Simulation summary

## dissociative ionization of gaseous SiCl₂(C₂H₄) by electron impact to give rearranged SiCl(C₂H₄)⁺, neutral Cl and 2 outgoing electrons
r2SCAN-D4//ωB97X-D3(BJ) results
remark: not checked against measurements
thermochemical threshold energy at 0 K: 12.00 eV

## the gas-phase dissociative electron attachment e⁻ + MgH(NHMe) → Mg(NHMe) + H⁻
B2GP-PLYP-D3(BJ)//ωB97X-D3(BJ) results
remark: not checked against measurements
thermochemical threshold energy at 0 K: 2.36 eV

## the gas-phase ion-pair formation e⁻ + ReO3 → ReO2⁺ + O⁻ + e⁻
PBE0-D3(BJ)//ωB97X-D3(BJ) results
remark: not checked against measurements; a ground state's spin is unsure
thermochemical threshold energy at 0 K: 14.32 eV

## the gas-phase dissociative ionization e⁻ + In(OH) → In⁺ + OH + 2 e⁻
PBE0-D3(BJ)//ωB97X-D3(BJ) results
remark: not checked against measurements
thermochemical threshold energy at 0 K: 9.70 eV

## gas-phase dissociative electron attachment e⁻ + i-C3F7 → C3F6 + F⁻, parent molecule: heptafluoroisopropyl radical
B2GP-PLYP-D3(BJ)//ωB97X-D3(BJ) results
remark: not checked against measurements
thermochemical threshold energy at 0 K: -0.57 eV

## the gas-phase dissociative electron attachment e⁻ + SnHBr3 → SnBr3⁻ + H
ωB97M-V//ωB97X-D3(BJ) results
remark: not checked against measurements
thermochemical threshold energy at 0 K: -1.19 eV

## dissociative ionization of gaseous HfCl₃(NSi₂H₆) by electron impact to give HfCl₃, rearranged NSi₂H₆⁺ and 2 outgoing electrons
ωB97M-V//ωB97X-D3(BJ) results
remark: not checked against measurements
thermochemical threshold energy at 0 K: 10.75 eV

## electron-induced cleavage of a free Re(OH)₂ molecule into neutral Re(OH), the OH⁺ fragment ion and 2 outgoing electrons
B2GP-PLYP-D3(BJ)//ωB97X-D3(BJ) results
remark: not checked against measurements; a ground state's spin is unsure
thermochemical threshold energy at 0 K: 17.52 eV

## gas-phase dissociative electron attachment e⁻ + Mo(EtCp)(CO) → Mo(CO)⁻ + EtCp
r2SCAN-D4//ωB97X-D3(BJ) results
remark: not checked against measurements; a ground state's spin is unsure
thermochemical threshold energy at 0 K: 3.07 eV

## gas-phase dissociative ionization e⁻ + Zr(OMe)3(SMe) → Zr(OMe)2(SMe)⁺ + OCH3 + 2 e⁻
PBE0-D3(BJ)//ωB97X-D3(BJ) results
remark: not checked against measurements
thermochemical threshold energy at 0 K: 10.71 eV

## electron-induced cleavage of a free AlH₃(PH₃) molecule into neutral AlH₃, the PH₃⁺ fragment ion and 2 outgoing electrons
CCSD(T)//ωB97X-D3(BJ) results
remark: not checked against measurements
thermochemical threshold energy at 0 K: 10.36 eV

## gas-phase dissociative ionization e⁻ + SnMe(NH2) → SnMe + NH2⁺ + 2 e⁻
PBE0-D3(BJ)//ωB97X-D3(BJ) results
remark: not checked against measurements
thermochemical threshold energy at 0 K: 14.24 eV

## dissociative electron capture by gaseous RuS₂ to give RuS + S⁻
B2GP-PLYP-D3(BJ)//ωB97X-D3(BJ) results
remark: not checked against measurements; a ground state's spin is unsure
thermochemical threshold energy at 0 K: 1.95 eV

## the gas-phase dissociative ionization e⁻ + RhCl2(OH) → RhCl(OH) + Cl⁺ + 2 e⁻
ωB97M-V//ωB97X-D3(BJ) results
remark: not checked against measurements; a ground state's spin is unsure
thermochemical threshold energy at 0 K: 15.23 eV

## the gas-phase dissociative electron attachment e⁻ + Al(O)H → AlH⁻ + O
B2GP-PLYP-D3(BJ)//ωB97X-D3(BJ) results
remark: not checked against measurements
thermochemical threshold energy at 0 K: 5.15 eV

## production of OH⁻ plus SbO₂ by dissociative attachment of a free electron to vapor-phase SbO₂(OH)
PBE0-D3(BJ)//ωB97X-D3(BJ) results
remark: not checked against measurements
thermochemical threshold energy at 0 K: 1.09 eV